formula; space group; case; theory; result
Ge13C; I-4m2; -; N12; DOS near EF (about ±0.4 eV) 0.088 states/eV per atom
Ca2Pd3Ag; R-3m; Y substituting for Ca, 25% Y; HSE; DOS near EF (about ±0.4 eV) 0.305 states/eV per atom
trigonal Ni3CuAl6; No. 156; Ga_{Al} (site 1 of 6), 16.7% Ga substitution; GGA-PBEsol; DOS near EF (about ±0.4 eV) 0.228 states/eV per atom
orthorhombic W3Ru3Pt2; No. 47; Vac_{Pt}^0, 32-atom host supercell; GGA-PBEsol; DOS near EF (about ±0.4 eV) 0.702 states/eV per atom
tetragonal TiVSi; No. 129; -; r²SCAN; DOS near EF (about ±0.4 eV) 0.548 states/eV per atom
Ru6TaMo5Ni4; Fmm2; -; GGA-PBEsol; "DOS near EF (about ±0.4 eV) 0.862 states/eV per atom; formation energy referenced to the P4mm phases of Ru3Mo3Ni2 and Ru3Ta3Ni2 -5.436 meV per atom"
trigonal ordered PtSe1.6Te0.4; No. 164; P_{Se} (site 3 of 4), 1 of 24 replaced; r2SCAN+D3(BJ); DOS near EF (about ±0.4 eV) 0.261 states/eV per atom
monoclinic TaTi2SnS8; No. 12; Vac_{S}^0 (site 3 of 4), 24-atom host supercell; r²SCAN; DOS near EF (about ±0.4 eV) 0.364 states/eV per atom